{"compound": "a-HfO2 with a surface OH coverage of 6.7 per nm²", "system": "reaction O-H* + HfCpCl3 → O-Hf(C5H5)Cl2* + HCl (HfCpCl3 = trichloro(cyclopentadienyl)hafnium) at a full inhibitor layer of acetylacetone (enol) (bound by Hacac + OH* → C5H7O2* + H2O; 3.3 per nm²), less one molecule per cell,, 1.19 nm² periodic slab model", "method": "rev-vdW-DF2//r2SCAN+rVV10", "remark": "not checked against measurements; from a constrained structure, not a true saddle; one patch of a glass that a learned potential made; the inhibitors move aside, over an unknown barrier; the true top may be higher", "apparent barrier (transition state vs. separated reactants) [eV]": 0.64, "Ea from the adsorbed state [eV]": 1.08, "ΔETS = ETS(with inhibitor) − ETS(without inhibitor), best site on each surface [eV]": 1.60}